Computed values

ZnCd₇S₂Se₄Te₂ in No. 44; vdW-DF3-opt1 (remark: doubtful: it includes the strain energy of another functional's geometry); E_mix (ref. Cd₄SSe₂Te and Zn₄SSe₂Te, both Amm2): 20.46 meV per atom